Computed values

We ran r2SCAN+rVV10 on a neutral C interstitial defect in FeNi14Si (No. 123) (32 atoms per supercell) and found that its density of states within about 0.4 eV of the Fermi level is 0.909 states/eV per atom, its spin polarisation near the Fermi level is -57.26 %, its net spin moment of the cell is 20.21 μB and its largest spin moment on one atom is 3.128 μB.
When KGaPo2(101) surface (No. 140) (8.2-Å-thick slab) is calculated with optB88-vdW, the ionization potential is 4.4 eV.
In experiments on Mo2GaC (P63/mmc), a = 3.01, c = 13.18 Å (MAX phase). When MAX-phase Mo2GaC is calculated with r2SCAN, the lattice constant a is 3.068 Å and the lattice constant c is 13.03 Å.
When a neutral missing W atom (site 1 of 2) in TaNbW2Co12 (No. 156) (48 atoms per supercell) is calculated with LDA, the density of states within about 0.4 eV of the Fermi level is 1.174 states/eV per atom, the spin polarisation near the Fermi level is -6.92 %, the net spin moment of the cell is 6.801 μB and the largest spin moment on one atom is 0.740 μB.
We ran HSE06 on Ti2TaMn (No. 123) and found that its density of states within about 0.2 eV of the Fermi level is 0.568 states/eV per atom and its mean Fermi velocity is 4.325 10⁵ m/s.
When the (110) surface of Y3Rh2In (P4/mmm) (7.2 Å film) is calculated with HSE06, the work function is 3.5 eV.
When TaNb2WC4(11-20) surface (No. 160) (7.8-Å-thick slab) is calculated with rev-vdW-DF2, the density of states within about 0.2 eV of the Fermi level is 0.455 states/eV per atom.
When YbCuPbSe3 (No. 63) is calculated with HSE06, the density of states within about 0.4 eV of the Fermi level is 0.596 states/eV per atom.
When Ag2HgGeS2Se2(110) surface (No. 42) (5.8-Å-thick slab) is calculated with optPBE-vdW (remark: doubtful: it includes the strain energy of another functional's geometry), the surface energy is 0.5 J/m².
We ran PBEsol on CoPdNi2Te6 (R3) and found that its lattice constant a is 6.785 Å and its lattice constant c is 15.80 Å.
We ran PET-OMat-S (machine-learned potential) on Ni substituting for Zn (next to 4 Al, 4 Hf and 4 Zn) in Hf2Zn3Al3 (Pmmm) (1 in 12) and found that its substitution energy is 0.0 eV.
We ran PET-OMat-S (machine-learned potential) on MgInVCl6 (No. 149) and found that its elastic constant C44 is 6.97 GPa, its Poisson's ratio (Hill average) is 0.305, its longitudinal speed of sound in a polycrystal is 3.314 km/s, its transverse speed of sound in a polycrystal is 1.754 km/s and its elastic Debye temperature is 192.7 K.
We ran HLE17 on a freestanding sheet of Sb4STe5 (No. 8) (layer number N = 1) (remark: doubtful) and found that its ionization potential is 6.2 eV.
When a neutral missing C atom (site 2 of 6) in Cr3WMo2C6 (No. 156) (48 atoms per supercell) is calculated with HSE06, the density of states within about 0.4 eV of the Fermi level is 0.205 states/eV per atom.
In the lab, undoped CdS (wurtzite, P63mc) shows a band gap of 2.42 eV (at Γ). When Hg replacing Cd in wurtzite cadmium monosulfide (No. 186) (site fraction 1/18) is calculated with GW (G₀W₀@r2SCAN), the theoretical widest gap near the Fermi level is 1.860 eV and the theoretical gap between filled and empty levels is 1.860 eV.
We ran PBEsol on the (100) surface of Ca2Cu2Ga (C2/c) (13.7 Å film) and found that its theoretical band gap is 0.0 eV.
When KLiCu2Cl4(001) surface (No. 23) (4.0-Å-thick slab) is calculated with rev-vdW-DF2 (remark: doubtful: the result may owe much to the strain of another method's geometry), the ionization potential is 5.5 eV.
We ran r2SCAN+SOC on a neutral La vacancy in LaYS2 (R-3m) (28-atom cell, from the pure elements) and found that its formation energy is 1.8 eV.
When a thin film exposing the (100) face of Ag8Ge (approximately 9 Å thick, with Li on the outermost Ag sites) is calculated with HSE06, the theoretical band gap is 0.0 eV.
When Cd substituting for Au (next to 3 Au) in La2Au3Cu (Pmm2) (1 in 12) is calculated with MACE-MPA-0 (machine-learned potential), the substitution energy is 0.7 eV.
When the (100) surface of ScRhAu2 (I4/mmm) (5.8 Å film) is calculated with PBEsol, the work function is 4.6 eV.
We ran vdW-DF-cx on Zn replacing Co in La3Co2Sn7 (No. 10) (site fraction 1/4) (remark: doubtful: it includes the strain energy of another functional's geometry) and found that its substitution energy is 0.5 eV.
We ran HISS on Mo substituting for Nb in NbVO5 (Pmn21) (12.5% Mo) and found that its theoretical widest gap near the Fermi level is 3.521 eV, its theoretical gap between filled and empty levels is 3.521 eV and its net spin moment of the cell is 1 μB.
We ran PBEsol on Cr2Sn3Si (C2) (remark: not the ground state; doubtful: the cell and its end members may not have kept one structure) and found that its energy of mixing from CrSi2 and CrSn2 in the Fddd structure is 189.4 meV/atom.
We ran rev-vdW-DF2 on a neutral missing Mg atom in Mg2Pt3Pd8 (No. 2) (vs. pure elements, 26 atoms/cell) (remark: doubtful: it includes the strain energy of another functional's geometry) and found that its formation energy is 3.2 eV.
We ran rVV10 on Cl substituting for I in NbSe2IBr (P-1) (1 in 6) and found that its substitution energy is -0.6 eV.
We ran HSE06 on Na replacing Sn in rutile tin(IV) oxide (No. 136) (25% Na doping) and found that its theoretical gap between filled and empty levels is 0.396 eV, its net spin moment of the cell is 2.999 μB and its largest spin moment on one atom is 0.718 μB.
When Mn replacing Ru in Ru3Rh (No. 194) (site fraction 1/18) is calculated with r2SCAN, the substitution energy is -0.4 eV.
We ran PBEsol on a neutral missing Ga atom (site 1 of 3) in Cu4Ga3AlO8 (No. 10) (vs. pure elements, 32 atoms/cell) and found that its formation energy is 6.7 eV.
When Bi replacing Se in Na3NbS2Se2 (No. 42) (site fraction 1/8) is calculated with r2SCAN, the net spin moment of the cell is 0.999 μB and the largest spin moment on one atom is 0.347 μB.
We ran r2SCAN on MgCuZn2Se4(100) surface (No. 121) (8.4-Å-thick slab) and found that its density of states within about 0.2 eV of the Fermi level is 0.216 states/eV per atom.
When Mg7In2 (No. 162) is calculated with MS2, the density of states within about 0.4 eV of the Fermi level is 0.394 states/eV per atom.